Relaxed structures from a DFT study of the reaction Si3H8* → SiH3SiH2SiH2* + H* on Ni/Si-terminated NiSi(111) precovered with 1.3 iPr-amd per nm²

They can include metastable forms and reference structures, such as a clean host or a free molecule. Learned potentials proposed many of the starting structures, and made any amorphous part.

A slab (C16H34N4Ni56Si64), relaxed in rev-vdW-DF2 with the first 68 atoms held:
174
Lattice="12.7812 0 0 -2.3901 12.0786 0 0 0 27.5" pbc="T T F"
Si 12.391 1.375 6
Si 5.402 4.395 6
Si 11.195 7.415 6
Si 4.207 10.434 6
Ni 7.761 0.351 6.214
Ni 0.773 3.371 6.214
Ni 6.566 6.391 6.214
Ni -0.422 9.41 6.214
Si 2.795 2.331 6.349
Si 8.588 5.351 6.349
Si 1.6 8.37 6.349
Si 7.393 11.39 6.349
Si 8.068 2.721 6.425
Si 1.08 5.741 6.425
Si 6.873 8.76 6.425
Si -0.115 11.78 6.425
Ni 10.09 1.681 6.56
Ni 3.102 4.701 6.56
Ni 8.895 7.721 6.56
Ni 1.907 10.74 6.56
Si 5.46 0.657 6.774
Si 11.253 3.677 6.774
Si 4.265 6.697 6.774
Si 10.058 9.716 6.774
Ni 4.741 2.824 7.511
Ni 10.534 5.844 7.511
Ni 3.546 8.863 7.511
Ni 9.339 11.883 7.511
Ni 1.213 1.257 7.78
Ni 7.007 4.277 7.78
Ni 0.018 7.296 7.78
Ni 5.811 10.316 7.78
Si 7.483 0.404 8.517
Si 0.494 3.424 8.517
Si 6.288 6.443 8.517
Si -0.701 9.463 8.517
Ni 8.646 2.4 8.731
Ni 1.658 5.42 8.731
Ni 7.451 8.439 8.731
Ni 0.463 11.459 8.731
Si 10.668 1.36 8.866
Si 3.16 1.75 8.942
Si 3.68 4.379 8.866
Si 8.953 4.77 8.942
Si 9.473 7.399 8.866
Si 1.965 7.789 8.942
Si 2.485 10.419 8.866
Si 7.758 10.809 8.942
Ni 5.182 0.71 9.077
Ni 10.975 3.73 9.077
Ni 3.987 6.749 9.077
Ni 9.78 9.769 9.077
Si 6.345 2.706 9.291
Si -0.643 5.725 9.291
Si 5.15 8.745 9.291
Si -1.838 11.765 9.291
Ni -0.167 1.853 10.028
Ni 5.627 4.873 10.028
Ni -1.362 7.892 10.028
Ni 4.432 10.912 10.028
Ni 9.087 0.286 10.296
Ni 2.099 3.305 10.296
Ni 7.892 6.325 10.296
Ni 0.903 9.345 10.296
Si 8.368 2.453 11.033
Si 1.38 5.472 11.033
Si 7.173 8.492 11.033
Si 0.185 11.512 11.033
Ni 3.717 1.449 11.229
Ni 9.527 4.435 11.215
Ni 2.524 7.462 11.229
Ni 8.308 10.493 11.238
Si 5.727 0.372 11.423
Si 11.561 3.392 11.419
Si 4.047 3.797 11.448
Si 4.536 6.392 11.411
Si 10.319 9.415 11.415
Si 11.02 0.786 11.463
Si 9.816 6.807 11.501
Ni 4.818 8.765 11.525
Si 2.805 9.862 11.49
Ni 6.062 2.729 11.558
Ni -0.934 5.758 11.578
Ni -2.139 11.797 11.592
Si 1.434 1.7 11.726
Si 7.236 4.739 11.786
Si 0.244 7.759 11.792
Si 6.011 10.763 11.856
Ni 6.493 6.919 12.518
Ni -0.51 9.929 12.515
Ni 7.688 0.89 12.596
Ni 0.705 3.91 12.61
Ni 9.937 2.354 12.833
Ni 2.956 5.34 12.847
Ni 8.728 8.378 12.871
Ni 1.724 11.448 12.916
Ni 4.57 3.471 13.631
Si 9.212 4.423 13.591
Si 2.214 7.394 13.624
Si 8.051 10.473 13.603
Ni 11.494 0.466 13.702
Ni 10.295 6.516 13.737
Ni 3.305 9.512 13.698
Si 5.225 8.376 13.814
Ni 1.02 1.535 13.875
Si 6.472 2.373 13.916
Si -0.566 5.373 13.938
Si 11.893 2.816 13.991
Ni 6.862 4.649 13.982
Si 4.909 5.834 13.992
Ni -0.149 7.645 13.99
Si 10.698 8.878 14.035
Si -1.77 11.356 13.956
Si 3.726 11.87 13.963
Si 3.471 1.314 14.122
Si 2.367 3.449 14.154
Si 1.081 9.554 14.224
Ni 5.742 10.727 14.15
Si 9.292 0.657 14.265
Si 8.069 6.576 14.28
H 9.36 2.87 15.74
H 1.803 5.426 15.695
H 6.285 8.691 15.887
H 1.625 11.524 15.88
N 3.432 1.391 16.024
N 2.459 3.518 15.987
N 9.014 0.889 16.052
N 6.162 10.713 16.128
C 9.208 2.243 16.637
C 2.027 4.816 16.589
C 3.8 0.126 16.722
C 3.001 2.486 16.672
H 7.08 2.707 16.673
H -0.035 4.174 16.753
H 4.08 5.522 16.799
C 6.257 9.374 16.759
H -0.664 11.566 16.823
C 6.455 11.821 16.776
H 5.901 0.637 16.922
H 4.111 9.11 16.878
H 8.425 9.475 16.926
H 11.336 1.925 16.99
C 7.963 2.817 17.32
C 3.119 5.591 17.332
C 0.707 4.719 17.354
H 2.829 6.653 17.357
C 5.102 0.179 17.525
C 10.479 2.413 17.478
H 8.114 3.896 17.481
H 0.319 5.735 17.525
H 7.695 7.982 17.548
C 4.993 8.982 17.525
C 7.57 9.075 17.494
C 0.236 11.546 17.456
H 10.7 3.488 17.558
H 0.486 10.491 17.648
H 5.057 7.92 17.809
H 3.02 11.227 17.757
C 3.193 2.616 18.159
H 7.745 2.359 18.297
H 0.796 4.221 18.331
C 6.64 11.862 18.271
H 4.185 3.055 18.354
H 3.263 5.262 18.37
H 4.841 9.569 18.443
H -0.01 12.009 18.423
H 5.019 0.728 18.473
H 10.38 2.023 18.5
H 7.612 9.466 18.519
H 7.71 11.825 18.524
H 2.44 3.265 18.608
H 8.621 0.707 18.687
H 3.153 1.648 18.658
H 6.14 11.021 18.755
